Computed values

## NiCuGa2 in I-4m2
DFT-HSE06 results
lowest optical phonon frequency at Γ (imaginary shown as negative): 124.0 cm⁻¹

## Pt2Al3 in I4/mmm, lattice fixed to that of Co2Al3
DFT-r2SCAN results
lowest optical phonon frequency at Γ (imaginary shown as negative): 98.17 cm⁻¹